* ThTeF₂ in Pmmn, gap: HSE06, wavelength: 589, thickness: 500: an independent-particle absorption spectrum with spin-orbit coupling (PBE, with HSE06's shift) theoretical height of the onset of absorption above the band gap with spin-orbit coupling 0.09 eV, spread of the onset of absorption between polarisations with spin-orbit coupling 0.07 eV, absorption coefficient at 589 nm with spin-orbit coupling 5.79 per μm, limiting solar efficiency of a film 500 nm thick with spin-orbit coupling 22.3 %, refractive index at 589 nm with spin-orbit coupling 3.33, birefringence at 589 nm with spin-orbit coupling 0.796